## polar o-phase (Pca21) HfO2 (111) layer between two grounded N-terminated VN (111) contacts, 6 cation monolayers, rocksalt VN epitaxially strained to the ferroelectric, atomically sharp interfaces, monodomain, P referenced to the Fm-3m fluorite phase
spin-polarized r²SCAN+rVV10 on geometries relaxed without spin results
remark: the same calculation in r2SCAN+rVV10 missed its lab check; the electrode is strained by up to 7.3%; an electrode reconstructed; sensitive to the k-mesh; sensitive to spin; includes any change in the interface's bonding
electron barrier with polarization pointing away from the electrode minus that with it pointing toward the electrode: -0.13 eV